DFT results

Sc8Se (P-62m) was studied in r2SCAN meta-GGA, where its mean net atomic charge of Se from Bader analysis equals -1.67 e. Within r2SCAN meta-GGA, Cu2In2La (C2/m) is found to have a volume of 21.6 A^3/atom.